Sc4GeTe3 (P63/mmc) was studied in r2SCAN, where its crystallographic density D_x equals 5.37 g/cm3, its E_hull (compound itself excluded from the hull) equals 1 meV atom⁻¹, its E_coh equals 4.63 eV atom⁻¹ and its density of states at the Fermi level equals 0.42 per eV per atom.
Ni5Al6 (Immm, orthorhombic) was studied in r2SCAN, where its heat of formation equals -0.64 eV atom⁻¹.